* zinc-blende cadmium sulfide (110) surface (space group F-43m), 8.4 Å slab: HSE06@PBE electron affinity 4.14 eV; vs experimental value: CdS (P63mc): electron affinity 4.5 eV (n-type)
* Ga2SeS (space group C2/m), sheet, 2 layers: r2SCAN+rVV10 electron affinity 3.67 eV
* Hf3 S5 Te1 (space group R3), two-dimensional crystal, 2-layer slab: HSE06@PBE (remark: doubtful) electron affinity 4.62 eV
* wurtzite zinc sulfide (10-10) surface (space group P6<sub>3</sub>mc), 16.4 Å slab: HSE06@PBE electron affinity 3.33 eV; vs experimental value: ZnS (cubic, F-43m): electron affinity 3.9 eV (298 K)
* Cd1 Mg1 Se2 (11-20) surface (space group P3m1), 10.7 Å slab: DFT (PBEsol) electron affinity 4.06 eV
* Al1 As2 Ga2 Sb1 (100) surface (space group Imm2), 8.3 Å slab: LAK electron affinity 3.88 eV
* Al4P2AsSb (space group R3m), (11-20) surface, 8.1 Å film: HSE06 hybrid DFT electron affinity 3.99 eV
* ScSbSe2Te (space group R3m), sheet, 1 layer: HSE06 hybrid DFT (remark: doubtful) electron affinity 4.63 eV
* Al4 As2 P1 Sb1 (11-20) surface (space group P3m1), 8.2 Å slab: PBE0@PBE electron affinity 3.23 eV
* Al1 In1 O4 Zn1 (11-20) surface (space group R3m), 8.2 Å slab: DFT (PBE) electron affinity 4.40 eV
* Bi1 Ge1 Sb1 Te4, two-dimensional crystal: HSEsol (remark: doubtful) electron affinity 4.16 eV
* As1 Ga1 In1 P1 (11-20) surface (space group P3m1), 6.1 Å slab: HSEsol electron affinity 4.25 eV
* Al2 As1 In2 N3 (010) surface (space group Cm), 5.3 Å slab: DFT-LDA electron affinity 4.77 eV
* Mo2 S3 Te1 (space group Cm), two-dimensional crystal, 2-layer slab: vdW-DF (remark: doubtful) electron affinity 3.65 eV
* chalcopyrite silver gallium telluride (110) surface, 8.9 Å slab: DFT (PBE) electron affinity 3.88 eV
* Mo3InTe3 (space group P63/m), (0001) surface, 9.2 Å film: DFT (PBE) electron affinity 4.31 eV
* bismuth arsenide (11-20) surface (space group R3m), 12.6 Å slab: DFT (PBE) electron affinity 4.40 eV
* Ga1 In1 Te2, two-dimensional crystal: DFT (PBE) (remark: doubtful) electron affinity 3.58 eV
* ZnPS3 (space group C2/m), sheet, 3 layers: DFT-LDA electron affinity 4.28 eV
* wurtzite zinc selenide (10-10) surface, 3.4 Å slab: HSEsol electron affinity 3.03 eV; vs experimental value: ZnSe (F-43m): electron affinity 4.09 eV (approximate value)
* Ga2AlAs3 (space group P3m1), (11-20) surface, 8.1 Å film: DFT-LDA electron affinity 4.09 eV
* zinc-blende aluminum phosphide (110) surface (space group F-43m), 9.7 Å slab: HSEsol electron affinity 4.57 eV
* wurtzite CuCl (space group P63mc), (10-10) surface, 13.3 Å film: DFT (PBE) electron affinity 4.21 eV
* Cl1 Ga1 Te1 (space group Pnnm), two-dimensional crystal, 1-layer: PBE+D3(BJ) electron affinity 4.24 eV